Simulation summary

We ran DFT (PBEsol) on the Mg_Hf substitutional defect in an Ru(0001)/amorphous HfO₂/Ru(0001) metal-insulator-metal stack (d = 2.9 Å from the electrode's outermost plane, interface 1, 5 O + 3 Ru coordination, 10.5×10¹³ cm^-2) (remark: one site in one model) and found that its Bader electrons gained by the electrode from the defect is -0.69 and its Bader charge of the Mg atom is 1.73 e.